First-principles data

* InP, phosphorus-site oxygen, charge 0, spin 1/2, about Td symmetry, nucleus: P with 4 In at 2.56 Å, 7.23 Å from the atom with the most spin, mean of 12 alike, the lower in isotropic coupling's size of 2 such: PBEsol on HSE06 geometries integrated spin magnetization in the atom's Voronoi volume 0.001 electrons
* aqueous cleavage of the Si-O bond of SiF2-O in the ring SiF2O(SiH2O)3 (a cluster model of SiO2) by OH⁻, extra explicit waters: 3, etchant: 1 M, mechanism: associative: ωB97M-V/C-PCM//B3LYP-D4 (remark: this method missed its lab check) ΔG(separated reactants → reactant complex) at 25 °C 25.8 kJ mol⁻¹, G_rel of the Si–O bond-forming, H-transfer transition state TS1 (25 °C, zero at separated reactants) 33.6 kJ mol⁻¹, free energy of the adduct intermediate relative to the isolated reactants at 25 °C -60.8 kJ mol⁻¹, Gibbs free energy of TS2 (Si–O bond cleavage) relative to the separated reactants at 25 °C -1.0 kJ mol⁻¹, Gibbs free energy of the product complex relative to the separated reactants at 25 °C -52.4 kJ mol⁻¹
* hexagonal La2O3 (P-3m1), lanthanum-site arsenic: r²SCAN shortest As–O bond length, q = +2 1.70 angstrom, off-centre displacement of the As atom at charge +2 0.71 angstrom, shortest As–O bond length, q = 0 1.82 angstrom, off-centre displacement of the As atom at charge 0 0.03 angstrom
* gas-phase dissociative ionization e⁻ + BF3(NHMe2) → BF2(NHMe2) + F⁺ + 2 e⁻: PBE0-D3(BJ)//ωB97X-D3(BJ) (remark: not checked against measurements) thermochemical reaction threshold ΔE(0 K) 24.57 eV